Compound; Symmetry; System; Method; Lowest zone-center optical phonon frequency (negative if imaginary) [cm-1]
LaRu2SiAs; I4mm; at 4 GPa; r²SCAN; 124.0